Q: What does PBEsol ΔSCF on r²SCAN+rVV10 geometries give for a Cl atom (in Cl4Si2; bonded to Si, and to Cu of the surface) of reacted Si2Cl6 (split into Cl4Si2 (on Cu and O) and 2 × Cl (on Cu)) on clean (111)-oriented Cu2O surface (coverage 0.81 × 10¹⁴ cm⁻²) (remark: not checked against measurements; another termination may be more stable; the surface is metastable, as it has a lower form; other products may be lower)?
A: The core-level Cl 2p3/2 binding-energy shift (relative to Cl bonded to Si in gaseous Si2Cl6) is -1.32 eV.

Q: What does r²SCAN+rVV10 give for the etch step (*O)SiF3 + HF(g) + MeOH(g) → *OH + CH3OH(g) + SiF4(g) (HF breaking the last Si-O back bond, with MeOH as the proton's relay; once the site has reacted with 2 HF) on amorphous SiO2 with 4.1 OH per nm² (at the Si that starts bonded to F at 1.56, F at 1.57, F at 1.57 and O at 1.60 Å, whose 1.60 Å bond breaks, 1.45 nm² cell) (remark: not checked against measurements; one patch of a glass that a learned potential made; one site of one small amorphous model; the surface is metastable, as it has a lower form)?
A: The co-adsorption energy of both molecules before reaction (negative if bound) is -1.40 eV, the reaction energy (from the separated reactants to the separated products) is 0.11 eV, the reaction energy (from the separated reactants to the separated products, at the best site found) is -0.20 eV and the reaction energy (from the separated reactants to the adsorbed products, before desorption) is -1.06 eV.

Task: estimate the rev-vdW-DF2 on r²SCAN+rVV10 geometries result for the reaction Zn-O + HBr → Zn-Br + H-O of one molecule with one Zn-O bond in amorphous InGaZnO4 (at one 2.05 Å bond picked for a low transition state, with the attacked Zn bonded to 4 O, and the leaving O to 2 Ga and 2 Zn at angles of 99°, 113° and 126° to the bond) (remark: the same calculation in r2SCAN+rVV10 missed its lab check on reaction energies; a learned potential made the glass; other bonds change too; the search is unsure in glasses with a metal; the molecule falls apart with no barrier).
Answer: reaction energy (from the free gas and the empty glass, negative if favourable) 0.07 eV

Task: estimate the GGA-PBEsol result for antipolar orthorhombic (Pbca) ZrO2 with Er on 6.25% of the cation sites and compensating vacancies on 1.56% of the O sites (clamped to the polar phase's (111) plane at +2% biaxial strain, in its own lowest orientation, one quasi-random Zr30Er2O63 cell) (remark: not checked against measurements).
Answer: energy relative to the polar Pca21 film -2.2 meV per formula unit

Task: estimate the HSE06 result for a Cu–Sn defect pair (Cu_i–Sn_Hf) in monoclinic HfO2 (ground-state configuration in each charge state) (remark: the supercell may bias an open shell's anisotropy; not checked against measurements).
Answer: transition level above the valence band top at a hydrostatic volume change of -1.5% (+2/+1) 2.459 eV, transition level above the valence band top at a hydrostatic volume change of +1.5% (+2/+1) 2.464 eV, transition level above the valence band top at -2% biaxial strain in the (001) plane (+2/+1) 2.388 eV, transition level above the valence band top at +2% biaxial strain in the (001) plane (+2/+1) 2.531 eV, transition level above the valence band top at -1% strain under uniaxial stress along [100] (+2/+1) 2.444 eV and transition level above the valence band top at +1% strain under uniaxial stress along [100] (+2/+1) 2.479 eV

Task: estimate the LC-ωPBE-D3(BJ)/SMD//B3LYP-D4 result for the aqueous cleavage of the Si-N bond of SiF3-NHSiH3 (a cluster model of silicon nitride) by HF2⁻ (4 further explicit waters, etchant at 1 mol/L, associative path) (remark: this method missed its lab check; the change with temperature is unreliable; ωB97M-V's Si-N barriers are far below those from measured etch rates).
Answer: log10 of the Eyring rate per bond in s⁻¹ (80 °C, 1 mol/L of etchant) 7.5

Q: What does harmonic transition-state theory on rev-vdW-DF2 give for the reaction Mo(C6H6)2* → Mo(cyclo[CCHCHCHCHCH])(C6H6)* + H* on Si-terminated tetragonal MoSi2(112) precovered with 19.4 Mo per nm² (1.65 nm² cell) (remark: this method missed its lab check on clean surfaces' barriers; the barrier may be far too high, as the path may not begin at the reactant's lowest pose; the surface itself rearranges; may be too fast, as any rise to the separated fragments isn't counted)?
A: The log10 of the reaction probability per collision from the gas (300 °C) is 0.0.

Task: estimate the r²SCAN result for Cd migration by the vacancy mechanism in TaN [P-62m] (on Ta's site, paired with a vacancy of Ta) (remark: not checked against measurements; may not be converged with the cell's size).
Answer: solute-vacancy binding energy (positive if they attract) 0.10 eV

Q: What does r²SCAN ΔSCF on r²SCAN+rVV10 geometries give for a C atom (bonded to 3 H and Hf, and to 2 Ru of the surface) of intact adsorbed HfCp2Me2 on bare Ru(0001) surface (coverage 0.99 × 10¹⁴ cm⁻²) (remark: its lab check passed, but had no case like this; partly dissociated, with a bond stretched by over 18%)?
A: The core-level C 1s binding energy (from the Fermi level, calibrated to one measured line) is 284.71 eV.

Q: What does r²SCAN give for an O atom (bonded to 3 In and 1 Zn; 2.86 Å from the defect) at interstitial H (charge +1; as a hydroxyl; nearest metals Zn at 2.5 Å, In at 2.6 Å, In at 2.6 Å, In at 2.7 Å and In at 3.1 Å) in amorphous In-Zn oxide (In:Zn = 1:1) (remark: not checked against measurements; a learned potential made the glass; includes a lasting rearrangement of the glass; without the cell's charged background, about 0.2 eV higher per unit of positive charge; with the core hole its sign may differ)?
A: The initial-state O 1s binding-energy shift (relative to its element's mean in the defect-free film) is 0.18 eV and the initial-state O 1s binding-energy shift (relative to the same atom without the defect) is -0.11 eV.

Task: estimate the HSE06-D3(BJ)//r²SCAN+rVV10 with a CCSD(T) cluster correction result for the etch step (*Si)(*SiH)2Si• + CHF3(g) → (*Si)(*SiH)2SiF + CHF2(g) (the dangling bond taking F from CHF3) on (110) surface of silicon with every outermost atom terminated by a single hydrogen atom (1.25 nm² supercell) (remark: this method missed its lab check on barriers; semilocal DFT tends to lower or remove radicals' barriers).
Answer: activation barrier (from the adsorbed state) 1.67 eV, transition-state energy (relative to the separated reactants) 1.53 eV, reverse barrier (from the adsorbed products) 1.94 eV and overall barrier (largest rise from any state to a later one, desorption included) 1.67 eV

Task: estimate the rev-vdW-DF2 result for the reaction Ti(C6H6)2(g) + SiCl4(g) + 2 H2(g) → TiSi(s) + 2 C6H6(g) + 4 HCl(g) (remark: this method missed its lab check, putting depositions too far uphill).
Answer: electronic reaction energy 1.52 eV, reaction free energy with each gas at 1 bar (200 °C) 0.10 eV, reaction free energy with each gas at 1 bar (300 °C) -0.19 eV and reaction free energy with each gas at 1 bar (400 °C) -0.49 eV